First-principles data

Formula  Symmetry  Case  Method  Remark  Vacuum work function [eV]  experimental value
Ni8Cu  I4/mmm  (110) surface, 20.8 Å film  SOGGA  -  4.96  -
Au7Ag2  P-31m  (10-10) surface, 8.6 Å film  LDA  -  5.02  -
MnSnSe4  P2/m  free-standing 2D crystal, 3-layer stack  PBEsol+SOC  -  5.58  -
(100) HfPd5Cu2 surface  I4/mmm  slab thickness = 10.0 Å  PBEsol  -  4.65  -
(001) Ti8In surface  I4/mmm  slab thickness = 3.9 Å  PBEsol  -  3.79  -
Ru  Fm-3m  (110) surface, 16.0 Å film  r2SCAN+SOC  -  4.37  Ru (hcp, P63/mmc): work function = 4.8 eV (polycrystal)
Mg2Rh2Si  P4/mbm  (100) surface, 9.1 Å film  LDA  -  3.94  -
BaSr2Ga2Si2  -  (010) film, about 12 Å thick (on the ordered crystal's own axes)  PBEsol  -  3.35  -
(010) Nb3As2P surface  Imm2  slab thickness = 10.2 Å  HSE06  -  4.75  -
Ag2RhBr6  P-31m  free-standing 2D crystal, 2-layer stack  PBEsol  doubtful  6.10  -
(010) NbW2Mo surface  Immm  slab thickness = 6.7 Å  PBEsol  -  4.79  -
(010) Ag7Cu3 surface  Amm2  slab thickness = 7.9 Å  BEEF-vdW  -  4.45  -
Hf2VS4Se2  C2/m  free-standing 2D crystal, 1-layer slab  rVV10  -  5.91  -
Fe3Co3Pt2Ni2  P4mm  (110) surface, 5.9 Å film  HSE06  -  4.76  -
(110) LaY2In3 surface  P4/mmm  slab thickness = 10.6 Å  r2SCAN  -  3.33  -
(10-10) Sc3Ru2Ir surface  P-3m1  slab thickness = 11.7 Å  HSEsol  -  3.78  -
(110) LaAu2 surface  Imma  slab thickness = 9.8 Å  r2SCAN  -  3.33  -
WPt2  -  (010) film, about 8 Å thick, with Au for the outermost Pt  HSE06  -  5.09  -
(100) Y2RhNiAl surface  Imm2  slab thickness = 6.2 Å  PBEsol  -  3.47  -
(100) Au3Sn4 surface  C2/m  slab thickness = 3.8 Å  HSE06  -  4.54  -
(100) VGa3 surface  I4/mmm  slab thickness = 9.2 Å  r2SCAN  -  4.61  -
(100) Au6Ag2Zn3 surface  C2/m  slab thickness = 13.9 Å  r2SCAN  -  4.65  -
(100) BaAu2SnSb surface  I-4m2  slab thickness = 7.1 Å  MGGAC  -  4.03  -
(001) ordered In0.8Ga0.2Te surface  Immm  slab thickness = 10.8 Å  HSE06  -  4.52  -